First-principles data

At the r2SCAN level, AgAuF6 [P312] shows a phonon cut-off frequency ν_max of 595 cm⁻¹, a highest zone-center longitudinal optical phonon frequency of 595 cm⁻¹, a mean phonon frequency of 249 cm⁻¹, a Debye temperature Θ_D based on the mean phonon frequency ⟨ω⟩ of 478 K, a largest gap in the phonon spectrum of 174 cm⁻¹ and a ZPE of 46.4 meV per atom. At the r2SCAN+rVV10 level, K3GaS3 [P21/c] shows a phonon cut-off frequency ν_max of 391 cm⁻¹, a highest zone-center longitudinal optical phonon frequency of 391 cm⁻¹, a mean phonon frequency of 162 cm⁻¹, a Debye temperature Θ_D based on the mean phonon frequency ⟨ω⟩ of 311 K, a largest gap in the phonon spectrum of 40 cm⁻¹ and a ZPE of 30.2 meV per atom. According to r2SCAN, LaB3O6 [C2/c] has a phonon cut-off frequency ν_max of 1552 cm⁻¹, a highest zone-center longitudinal optical phonon frequency of 1552 cm⁻¹, a mean phonon frequency of 595 cm⁻¹, a Debye temperature Θ_D based on the mean phonon frequency ⟨ω⟩ of 1142 K, a largest gap in the phonon spectrum of 33 cm⁻¹ and a ZPE of 110.7 meV per atom. According to r2SCAN, Ca4Al6O12Te [I-43m] has a phonon cut-off frequency ν_max of 929 cm⁻¹, a mean phonon frequency of 414 cm⁻¹, a Debye temperature Θ_D based on the mean phonon frequency ⟨ω⟩ of 794 K, a largest gap in the phonon spectrum of 66 cm⁻¹, a ZPE of 77.0 meV per atom and a c_v at 298 K of 0.633 kJ/(kg K). According to r2SCAN+rVV10, GeP2 [Pbam] has a phonon cut-off frequency ν_max of 438 cm⁻¹, a mean phonon frequency of 257 cm⁻¹, a Debye temperature Θ_D based on the mean phonon frequency ⟨ω⟩ of 493 K, a largest gap in the phonon spectrum of 41 cm⁻¹, a ZPE of 47.8 meV per atom and a c_v at 298 K of 0.481 kJ/(kg K). At the r2SCAN+rVV10 level, Ag2MgSnSe4 [I-4] shows a phonon cut-off frequency ν_max of 298 cm⁻¹, a highest zone-center longitudinal optical phonon frequency of 298 cm⁻¹, a mean phonon frequency of 138 cm⁻¹, a Debye temperature Θ_D based on the mean phonon frequency ⟨ω⟩ of 264 K, a largest gap in the phonon spectrum of 34 cm⁻¹ and a ZPE of 25.6 meV per atom. According to r2SCAN+rVV10, C7H7NO6Zn [C2/c] has a phonon cut-off frequency ν_max of 3425 cm⁻¹, a highest zone-center longitudinal optical phonon frequency of 3425 cm⁻¹, a mean phonon frequency of 999 cm⁻¹, a Debye temperature Θ_D based on the mean phonon frequency ⟨ω⟩ of 1917 K, a largest gap in the phonon spectrum of 1499 cm⁻¹ and a ZPE of 185.8 meV per atom. At the r2SCAN level, Ti3Ge [I-4] shows a phonon cut-off frequency ν_max of 320 cm⁻¹, a mean phonon frequency of 201 cm⁻¹, a Debye temperature Θ_D based on the mean phonon frequency ⟨ω⟩ of 385 K, a largest gap in the phonon spectrum of 7 cm⁻¹, a ZPE of 37.4 meV per atom and a c_v at 298 K of 0.424 kJ/(kg K). According to r2SCAN+rVV10, Hg3CdTe4 [P-43m] (remark: may be too low, without LO-TO splitting) has a phonon cut-off frequency ν_max of 156 cm⁻¹. According to r2SCAN+U, LaMoO4 [Cmcm] has a phonon cut-off frequency ν_max of 897 cm⁻¹, a mean phonon frequency of 335 cm⁻¹, a Debye temperature Θ_D based on the mean phonon frequency ⟨ω⟩ of 643 K, a largest gap in the phonon spectrum of 31 cm⁻¹, a ZPE of 62.3 meV per atom and a c_v at 298 K of 0.392 kJ/(kg K). According to r2SCAN+rVV10, Ba2Pt [R-3m] has a phonon cut-off frequency ν_max of 108 cm⁻¹, a mean phonon frequency of 70 cm⁻¹, a Debye temperature Θ_D based on the mean phonon frequency ⟨ω⟩ of 135 K, a largest gap in the phonon spectrum of 0 cm⁻¹, a ZPE of 13.1 meV per atom and a c_v at 298 K of 0.158 kJ/(kg K). At the r2SCAN level, ZnS [P63mc] shows a phonon cut-off frequency ν_max of 343 cm⁻¹, a highest zone-center longitudinal optical phonon frequency of 343 cm⁻¹, a mean phonon frequency of 213 cm⁻¹, a Debye temperature Θ_D based on the mean phonon frequency ⟨ω⟩ of 409 K, a largest gap in the phonon spectrum of 62 cm⁻¹ and a ZPE of 39.7 meV per atom. Experimentally, ZnS (phase not stated) has a zone-centre LO phonon of 10.47 THz. Experimentally, ZnS (zincblende, F-43m) has a Debye temperature of 315 K.